SrCa$_2$Zn$_2$Si$_2$(11$\bar{2}$0) surface [R$\bar{3}$m, rhombohedral], 10.4 Å thick layer by r²SCAN -> average nearest-neighbour interatomic distance 2.683 Å, slab thickness between the outermost nuclei 8.738 Å, minimum interatomic distance 2.337 Å